Simulation summary

[PBEsol] MgAlAsSe [R3m, rhombohedral]: lowest optical-branch frequency at the BZ center (negative for an imaginary mode) = 58.55 1/cm
[MACE-MPA-0 (machine-learned potential)] Ti₂NbSn [Cmcm, orthorhombic]: lowest optical-branch frequency at the BZ center (negative for an imaginary mode) = 84.13 1/cm
[rVV10] C2H8IN [C2/m], at 3 GPa: lowest optical-branch frequency at the BZ center (negative for an imaginary mode) = 38.85 1/cm
[rVV10] C₆H₃F₃ [C2/c, monoclinic], P = 3 GPa: lowest optical-branch frequency at the BZ center (negative for an imaginary mode) = 48.32 1/cm
[LDA] sulfur [P3₂21, trigonal] (remark: doubtful: it relaxed to a cell whose proportions differ from the given one's by over 8%): lowest optical-branch frequency at the BZ center (negative for an imaginary mode) = 177.1 1/cm
[MACE-MPA-0 (machine-learned potential)] Fe₂PtAgNi₄ [P4/mmm, tetragonal]: lowest optical-branch frequency at the BZ center (negative for an imaginary mode) = 110.3 1/cm
[HSE06] Sc₄ZrZn₅ [P4/mmm, tetragonal]: lowest optical-branch frequency at the BZ center (negative for an imaginary mode) = 71.68 1/cm
[MACE-MPA-0 (machine-learned potential)] CuCo2GaTe4 [I-42m] (remark: not the ground state): lowest optical-branch frequency at the BZ center (negative for an imaginary mode) = 69.26 1/cm
[PET-OMAD-S (machine-learned potential)] Sr₂Ca₂Sb₂S [I4/mmm, tetragonal]: lowest optical-branch frequency at the BZ center (negative for an imaginary mode) = 48.87 1/cm
[MACE-MPA-0 (machine-learned potential)] Ni₂Cu₃Pt₃Al₂ [Pm, monoclinic]: lowest optical-branch frequency at the BZ center (negative for an imaginary mode) = 58.21 1/cm
[rVV10] HfPt₂S₃Se₃ [P3m1, trigonal]: lowest optical-branch frequency at the BZ center (negative for an imaginary mode) = 23.71 1/cm
[MACE-MPA-0 (machine-learned potential)] Sc₄Sb₂BiP [P3̄m1, trigonal]: lowest optical-branch frequency at the BZ center (negative for an imaginary mode) = 72.21 1/cm
[PBEsol] La₂AsTe [Cmme, orthorhombic]: lowest optical-branch frequency at the BZ center (negative for an imaginary mode) = 52.87 1/cm
[PET-OMAD-S (machine-learned potential)] Si2GeSn [Pmm2], +3% biaxial strain in the (001) plane: lowest optical-branch frequency at the BZ center (negative for an imaginary mode) = 75.95 1/cm
[HSE06] SrLi2Ni [Cmcm]: lowest optical-branch frequency at the BZ center (negative for an imaginary mode) = 53.60 1/cm
[PBEsol] Cd₂InSbO₆ [R3, rhombohedral]: lowest optical-branch frequency at the BZ center (negative for an imaginary mode) = 91.82 1/cm
[SevenNet-0 (machine-learned potential)] V₄Mo₃Fe [P4/mmm, tetragonal]: lowest optical-branch frequency at the BZ center (negative for an imaginary mode) = 40.22 1/cm
[r2SCAN] dicesium uranyl tetrachloride [C2/m, monoclinic], under biaxial strain of +2.25% in the (001) plane, other dimensions fixed: lowest optical-branch frequency at the BZ center (negative for an imaginary mode) = 33.74 1/cm, direction-averaged optical dielectric constant = 2.676, direction-averaged n(0) = 1.636; vs experiment: unstrained Cs2UO2Cl4 (C2/m): refractive index = 1.695 (at 589 nm, greatest principal value)
[PET-OMAD-S (machine-learned potential)] Cu2Ga2Se2TeS [P1]: lowest optical-branch frequency at the BZ center (negative for an imaginary mode) = 55.59 1/cm
[PET-OMat-S (machine-learned potential)] Ta2Mn2FeAl [Cmcm]: lowest optical-branch frequency at the BZ center (negative for an imaginary mode) = 58.25 1/cm
[HSE12s] TaAu₆Sb [P4/mmm, tetragonal]: lowest optical-branch frequency at the BZ center (negative for an imaginary mode) = 33.21 1/cm
[HSE06] NbPd [P4/nmm]: lowest optical-branch frequency at the BZ center (negative for an imaginary mode) = 142.2 1/cm
[PET-OMat-S (machine-learned potential)] Mn₂CoAl₃ [P4/mmm, tetragonal]: lowest optical-branch frequency at the BZ center (negative for an imaginary mode) = 146.2 1/cm
[PBEsol] KCuH3 [P63/mmc]: lowest optical-branch frequency at the BZ center (negative for an imaginary mode) = 81.24 1/cm
[PBEsol] ScTi₃P₂ [I4mm, tetragonal]: lowest optical-branch frequency at the BZ center (negative for an imaginary mode) = 183.2 1/cm
[PBEsol] YCd₄ [Pmma, orthorhombic]: lowest optical-branch frequency at the BZ center (negative for an imaginary mode) = 41.48 1/cm
[MACE-MPA-0 (machine-learned potential)] Ba₃SrRh₂O₈ [P3̄m1, trigonal]: lowest optical-branch frequency at the BZ center (negative for an imaginary mode) = -135.3 1/cm
[EAM (force field)] Ta₂Ni₇ [C2/m, monoclinic]: lowest optical-branch frequency at the BZ center (negative for an imaginary mode) = 60.20 1/cm
[MACE-MPA-0+D3(BJ) (machine-learned potential)] Ge4RuP4 [P1]: lowest optical-branch frequency at the BZ center (negative for an imaginary mode) = 112.0 1/cm
[MACE-MPA-0 (machine-learned potential)] PtBi₂SnO₆ [R3, rhombohedral]: lowest optical-branch frequency at the BZ center (negative for an imaginary mode) = -65.48 1/cm
[optB88-vdW] 4H-Ge [P63/mmc], +1.5% shear strain between [0001] and [11-20] (remark: doubtful: differences from other cells or methods may come from unequal k-meshes, smearings or other settings): lowest optical-branch frequency at the BZ center (negative for an imaginary mode) = 45.77 1/cm
[SevenNet-0 (machine-learned potential)] Sn₂Zr₂O [P4/mmm, tetragonal]: lowest optical-branch frequency at the BZ center (negative for an imaginary mode) = -67.31 1/cm